DFT results

According to r2SCAN meta-GGA, RbAlMo2O8 (R-3, rhombohedral) has a net magnetic moment of 0.00 μB per atom.
According to r²SCAN+rVV10, LiCuO2 (Cmme, orthorhombic) has a net magnetic moment of 0.00 μB per atom.
According to r2SCAN meta-GGA, LaPdSb2 (P4/nmm, tetragonal) has a net magnetic moment of 0.00 μB per atom.
According to r²SCAN+rVV10, Be3BN3 (P6_3, hexagonal) has a net magnetic moment of 0.00 μB per atom.
At the r²SCAN+rVV10 level, Nowotny–Juza LiMgAs shows a net magnetic moment of 0.00 μB per atom.
According to r2SCAN meta-GGA, Ti2N2S (P-3m1, trigonal) has a net magnetic moment of 0.00 μB per atom.
At the r2SCAN meta-GGA level, zinc blende BePo shows a net magnetic moment of 0.00 μB per atom.
According to r2SCAN meta-GGA, BaCeN2 (P6_3/mmc, hexagonal) has a net magnetic moment of 0.00 μB per atom.
At the DFT (PBE) level, Cs4LiSiO4 (P-4, tetragonal) shows a net magnetic moment of 0.00 μB per atom.
According to DFT (PBE), La2Ir (I4/mcm, tetragonal) has a net magnetic moment of 0.00 μB per atom.
According to BEEF-vdW, RhSnTe2 (R-3m) has a net magnetic moment of 0.00 μB per atom.
According to r²SCAN+rVV10, Tl3CdCl5 (I4/mcm, tetragonal) has a net magnetic moment of 0.00 μB per atom.
At the DFT-LDA level, Zr2CoAu2 (I4/mmm) shows a net magnetic moment of 0.00 μB per atom.
According to r2SCAN meta-GGA, Hf8Ni9Sn8 (F-43m, cubic) has a net magnetic moment of 0.00 μB per atom.
At the DFT (PBE) level, NbRh4 (R-3m, rhombohedral) shows a net magnetic moment of 0.00 μB per atom.
According to r2SCAN meta-GGA, Na2CaSb4O12 (R-3, rhombohedral) has a net magnetic moment of 0.00 μB per atom.
According to r²SCAN+rVV10, PbCdSnF6 (Cmcm, orthorhombic) has a net magnetic moment of 0.00 μB per atom.
At the r²SCAN+rVV10 level, LiMgPtSn (F-43m, cubic) shows a net magnetic moment of 0.00 μB per atom.
At the r2SCAN meta-GGA level, ZrPd5Ga2 (I4/mmm, tetragonal) shows a net magnetic moment of 0.00 μB per atom.
At the r2SCAN meta-GGA level, Au3P2 (P6/mmm) shows a net magnetic moment of 0.00 μB per atom.
At the DFT (PBE) level, CsAu4Sn4 (P3m1, trigonal) shows a net magnetic moment of 0.00 μB per atom.
At the HSE06+D3 level, FrSbO3 (R-3) shows a net magnetic moment of 0.00 μB per atom.
According to r2SCAN meta-GGA, Ca3Sb2 (Pnma) has a net magnetic moment of 0.00 μB per atom.
At the r2SCAN meta-GGA level, BaTiF6 (R-3m, rhombohedral) shows a net magnetic moment of 0.00 μB per atom.
According to r2SCAN meta-GGA, Ir3Zn2B2 (P-4m2, tetragonal) has a net magnetic moment of 0.00 μB per atom.
According to r²SCAN+rVV10, Y2RuPd (Fm-3m) has a net magnetic moment of 0.00 μB per atom.
At the r2SCAN meta-GGA level, TaTc2As (Fm-3m, cubic) shows a net magnetic moment of 0.00 μB per atom.
At the r2SCAN meta-GGA level, Pd2Pt3Ga (C2/m, monoclinic) shows a net magnetic moment of 0.00 μB per atom.
At the r2SCAN meta-GGA level, B1 CdSe shows a net magnetic moment of 0.00 μB per atom.
According to r2SCAN meta-GGA, SiS2 (C2, monoclinic) has a net magnetic moment of 0.00 μB per atom.
According to r2SCAN meta-GGA, Ba3Te2O9 (P63/mmc) has a net magnetic moment of 0.00 μB per atom.
At the r2SCAN meta-GGA level, GdCo4P4 (P4/mmm) shows a net magnetic moment of 0.84 μB per atom.